{"compound": "subsurface interstitial N under the Si-terminated hexagonal MoSi2(10-11) surface", "system": "the most weakly bound atom of an adsorbed layer of 5.6 N atoms/nm² (4 per cell), with the others left on the surface, most stable site up to 2.15 Å deep", "method": "rev-vdW-DF2", "remark": "this method missed its lab check on pure metals; the layer reconstructs the surface, and other reconstructions may be lower; metastable, as a structure with another adatom moved lies lower; reference state: metastable, as a structure with another adatom moved lies lower", "energy relative to adsorbed N [eV]": 0.67}
{"compound": "monoclinic HfO2", "space_group": "P21/c", "system": "N on O's site next to S on O's site, in its lowest form at each charge", "method": "DD-r²SCAN", "remark": "not checked against measurements", "relaxation volume (charge state -1, electron reservoir at the VBM) [Å³]": 6.3, "relaxation volume in charge state -1 with the Fermi level at the conduction band minimum [Å³]": 5.1, "change in formation energy per unit tensile biaxial strain in the (001) plane for charge state -1 with the Fermi level at the valence band maximum [meV/%]": -342, "formation energy strain slope, uniaxial tension ∥ [100], q = -1, EF − E_VBM = 0 [meV/%]": -71}
{"compound": "Ni(CH₂CHCH₂)₂* → Ni(CH₂CHCH₂)(CH₂CHCH)* + H* step on Si-terminated NiSi₂(111) at a CH₂CHCH₂ precoverage of 5.2 nm⁻²", "system": "supercell area of 1.15 nm²", "method": "r²SCAN+rVV10//rev-vdW-DF2", "remark": "the same calculation in rev-vdW-DF2 missed its lab check on clean surfaces' barriers; the layer has a lower arrangement that the search missed; the layer rearranges into a higher form than its reference, and a lower one may exist; the search may have missed a lower arrangement of the layer; any barrier to entering the layer is left out", "TS energy vs. gas-phase reactant [eV]": 1.00}
{"compound": "hafnon (HfSiO₄)", "system": "Ti–Al defect pair (Ti_Hf–Al_Si), charge -1, Cs symmetry, local vibrational mode: the highest of 2, in a phonon gap", "method": "HSE06 at r²SCAN's lattice", "remark": "its lab check passed, but had no case like this", "wave number within the harmonic approximation [cm-1]": 820}